Br2S2Th (space group P-1, No. 2)
functional: r2SCAN+rVV10
density of states effective mass of holes: 5.0 m_0
hole effective density of states (Nv) at 300 K: 2.8e+20 cm^-3
energy separation between the two highest valence bands: 0.43 eV

Li3LaSb2 (space group P-3m1)
functional: r2SCAN
EFG tensor eigenvalue Vzz for La: -1.42 ×10²¹ V/m²
EFG asymmetry (La): 0.00
magnitude of CQ(La): 7.09 MHz
highest NQR transition frequency for La: 1.52 MHz
EFG tensor eigenvalue Vzz for Sb: 1.30 ×10²¹ V/m²
EFG asymmetry (Sb): 0.00

Cs2Al2Sb2O7 (space group P-3m1)
functional: r2SCAN
me* in the ab plane: 0.63 m_0
c-axis electron effective mass: 1.4 m_0

AuHfSi (space group C2/m, No. 12)
functional: r2SCAN
theoretical band gap in the presence of spin-orbit coupling: 0.00 eV

Cl8Pa2Te (space group C2/m, No. 12)
functional: HSE06
theoretical min. direct gap: 2.06 eV
theoretical band gap in the presence of spin-orbit coupling: 1.66 eV
theoretical lowest direct bandgap including spin-orbit interaction: 1.68 eV

Pd3RhTi4 (space group P4/mmm, No. 123)
functional: r2SCAN
Ti-3d N(EF) per eV per Ti atom: 1.20
Rh-4d N(EF) per eV per Rh atom: 0.30
Pd-4d N(EF) per eV per Pd atom: 0.26

Fe2O9Sr3Y (space group P-3m1, No. 164)
functional: r2SCAN
average spin moment per Fe atom including induced moments: 3.48 μB

Hf2Rh5Sc (space group Pbam, No. 55)
functional: r2SCAN
ħω_p: 3.19 eV
rms Fermi velocity ⟨v_F²⟩^(1/2): 3.14 ×10⁵ m/s
product of electrical resistivity ρ and carrier mean free path λ: 16.7 ×10⁻¹⁶ Ω m²
lowest plasma frequency ωp: 2.20 eV
ħω_p (max): 3.59 eV
ρ0λ along the best axis: 13.2 ×10⁻¹⁶ Ω m²

Cs2HgS2 (space group Pbam, No. 55)
functional: r2SCAN+rVV10
EFG tensor eigenvalue Vzz for Cs: 8.14 ×10²¹ V/m²
EFG asymmetry (Cs): 0.20
magnitude of CQ(Cs): 0.675 MHz
highest NQR transition frequency for Cs: 0.144 MHz
EFG tensor eigenvalue Vzz for S: 15.9 ×10²¹ V/m²
EFG asymmetry (S): 0.02

Cl6KRb2Tl (space group P21/c, No. 14)
functional: r2SCAN+rVV10
minimum thallium–chlorine bond distance d_min: 2.59 Å
minimum potassium–chlorine bond distance d_min: 2.99 Å
minimum rubidium–chlorine bond distance d_min: 3.26 Å

Au4Sc3 (space group I4/mmm, No. 139)
functional: r2SCAN
D(EF): 0.43 per eV per atom

IrPdZr2 (space group Amm2, No. 38)
functional: r2SCAN
reflectivity for light of wavelength 450 nm: 49 %
reflectivity for light of wavelength 550 nm: 51 %
reflectivity for light of wavelength 633 nm: 55 %
reflectivity for light of wavelength 650 nm: 54 %

Au2Ga2LaZn (space group P-3m1, No. 164)
functional: r2SCAN
ε″ (interband, 3 eV): 16
ε″ (interband, 5 eV): 7.2

CrHf3Li4S8 (space group R-3m, No. 166)
functional: HSE06
theoretical band gap: 0.0 eV

AsCs2Li (space group Cmcm, No. 63)
functional: r2SCAN+rVV10
energy separation between the two highest valence bands: 0.00 eV

Al2InLa3 (space group P-3m1, No. 164)
functional: r2SCAN
lanthanum 5d occupation number per atom: 2.2
DOS-weighted average of E − EF over occupied La 5d states: -1.83 eV
lanthanum 4f occupation number per atom: 0.1
DOS-weighted average of E − EF over occupied La 4f states: -1.01 eV
indium 5s occupation number per atom: 1.2
DOS-weighted average of E − EF over occupied In 5s states: -5.43 eV

BaCeK2O4 (space group P2/m, No. 10)
functional: r2SCAN
potassium 3p occupation number per atom: 6.0
VBM-referenced center of mass of the occupied K 3p partial DOS: -12.67 eV
barium 5p occupation number per atom: 5.9
VBM-referenced center of mass of the occupied Ba 5p partial DOS: -10.42 eV
cerium 5d occupation number per atom: 1.5
VBM-referenced center of mass of the occupied Ce 5d partial DOS: -1.71 eV

GePRu2Sr (space group I4mm, No. 107)
functional: r2SCAN
reflection dip wavelength λ_dip: 650 nm
dip reflectance: 39 %

MnO4S (space group F-43m, No. 216)
functional: r2SCAN+U
total magnetic moment per atom: 0.0 μB/atom

K2RuCl6 (space group C2/m)
functional: r2SCAN+rVV10
hole effective mass along [010]: 1.9 m_0

Rh2ScTi (space group P4/mmm, No. 123)
functional: r2SCAN
average Bader charge of Sc: 1.56 e
average Bader charge of Ti: 1.45 e
average Bader charge of Rh: -1.51 e

Ba4Ir3TaO12 (space group R-3m)
functional: HSE06
theoretical min. direct gap: 1.67 eV
theoretical band gap in the presence of spin-orbit coupling: 1.21 eV
theoretical lowest direct bandgap including spin-orbit interaction: 1.44 eV

Pa2Se4Br (space group Ima2)
functional: r2SCAN+rVV10
total magnetic moment per atom: 0.1 μB/atom

BiMg2 (space group P4/nmm, No. 129)
functional: r2SCAN+rVV10
average atomic basin volume of magnesium from Bader analysis: 9.7 Å³
average atomic basin volume of bismuth from Bader analysis: 56.8 Å³